DFT results

Compound, Symmetry, Theory, Result
BiAuNa2, Cmcm, r²SCAN+rVV10, bulk modulus 28 GPa
ReMoCl7, P21/c, r²SCAN+U+rVV10, computed band gap 1.51 eV
Co2YB6, C2/m, PBE, computed band gap 0.00 eV
WTlF7, R3, r2SCAN, formation energy -2.70 eV per atom
RbV3O6, P21/c, r²SCAN+U, volume 15.2 Å³ per atom
Cs2HgS2, I4/mmm, PBE, computed band gap 2.11 eV
cobalt trifluoride, Pnma, r²SCAN+U, lead of parallel spins over the best other order -138.5 meV per magnetic atom
Li3BaAlTe4, I222, HSEsol, volume 28.0 Å³ per atom
thallium hafnium chloride, Fm-3m, r2SCAN, shear modulus 9 GPa; Young's modulus 22 GPa
AlLi2NaF6, I41/acd, r2SCAN, volume 10.7 Å³ per atom
LiSrMg3Bi3, R3m, HSEsol, volume 29.0 Å³ per atom
Pb3Au3La2Ca, Imm2, r2SCAN, volume 28.7 Å³ per atom